Calculated properties

Task: estimate the HISS result for an In-on-Mg substitution in MgScZr2C [P4/mmm, #123] (1 in 8).
Answer: near-Fermi-level density of states (DOS, window half-width ≈ 0.4 eV) 0.357 states/eV per atom

Q: What does HSE give for YCo3O6 [C2/m]?
A: The theoretical largest Eg near the Fermi energy is 4.137 eV and the theoretical ε(lowest unoccupied) − ε(highest occupied) is 4.137 eV.

Task: estimate the MS-B86bl result for Nb2Mo [I4/mmm, #139].
Answer: near-Fermi-level density of states (DOS, window half-width ≈ 0.2 eV) 0.903 states/eV per atom and Fermi velocity averaged over the Fermi surface 5.284 10⁵ m/s

Q: What does r²SCAN give for Ba3AlSb2SO8 [P-1, #2] (close pair)?
A: The minimum distance between the two sulfur atoms is 2.872 Å.

Task: estimate the HSE06+D3(BJ) result for a neutral vacant Te site (site 3 of 4) in Hf4ZrSe6Te4 [P3m1, #156] (45-atom cell, from the pure elements) (remark: doubtful: it includes the strain energy of another functional's geometry).
Answer: E_form 3.18 eV

Q: What does r²SCAN+D3(BJ) give for a (100)-oriented NaLiZnO2 surface [C2/m, #12] (15.8 Å film)?
A: The E_vac − E_CBM is 1.82 eV.

Task: estimate the GGA-PBEsol result for RbScHgBr6 [P312, #149] (remark: without LO-TO splitting).
Answer: highest Γ-point phonon frequency 244 1/cm

Q: What does HSE give for a Pt-on-Ni substitution (site 3 of 4) in PdNi7 [P4/mmm, #123] (14.3% Pt)?
A: The near-Fermi-level density of states (DOS, window half-width ≈ 0.4 eV) is 0.398 states/eV per atom, the spin polarization P close to the Fermi level is -45.19 %, the net spin magnetisation per cell is 6.301 μ_B and the largest atomic spin magnetic moment is 1.216 μ_B.

Task: estimate the DFT-LDA result for Pb substituting for Fe (6-fold site) in Fe3O4 [I41/amd] (1 in 12) (remark: doubtful: the cells may be in different spin or electronic states, so their differences needn't come from the stated change).
Answer: near-Fermi-level density of states (DOS, window half-width ≈ 0.4 eV) 1.059 states/eV per atom, spin polarization P close to the Fermi level -31.04 %, net spin magnetisation per cell 42.83 μ_B and largest atomic spin magnetic moment 3.603 μ_B

Task: estimate the HSE result for a (101)-oriented AuGaSe2 surface [I-42m, #121] (5.1 Å film).
Answer: E_vac − E_CBM 3.75 eV

Task: estimate the EAM (force field) result for Fe2CoNiPt2 [Amm2, #38].
Answer: excess enthalpy over a mechanical mixture of P63/mmc FeCoPt and P63/mmc FeNiPt 0.098 meV atom⁻¹

Task: estimate the r²SCAN result for a (101)-oriented ordered IrIn0.2Al0.8 surface [P4/mmm, #123] (8.8 Å film).
Answer: near-Fermi-level density of states (DOS, window half-width ≈ 0.2 eV) 0.416 states/eV per atom